Task: estimate the hybrid DFT (HSE06) result for Mn substituting for Ga in zincblende gallium arsenide (F-43m) (charge -1, spin 5/2, about Td symmetry, nucleus: As with 4 Ga at 2.44 to 2.45 Å, 6.2 Å from the atom with the most spin, mean of 12 alike) (remark: the isotropic part lacks core polarization; in a test radical the isotropic part was over 25% off the all-electron value).
Answer: Fermi contact hyperfine constant of ⁷⁵As 3.64 MHz and ⁷⁵As anisotropic hyperfine constant b (A∥ = a + 2b) 0.41 MHz

Q: What does hybrid DFT (HSE06) give for a pair made of H in an interstitial position and As substituting for Ge in rutile germanium dioxide (P42/mnm) (charge +1, spin 1/2, about C1 symmetry, nucleus: As with 6 O at 1.80 to 2.21 Å, part of the defect and with the most spin) (remark: this charge is never the stable one; the isotropic part lacks core polarization; in a test radical the isotropic part was over 25% off the all-electron value)?
A: The Fermi contact hyperfine constant of ⁷⁵As is 7589 MHz and the ⁷⁵As anisotropic hyperfine constant b (A∥ = a + 2b) is 36.4 MHz.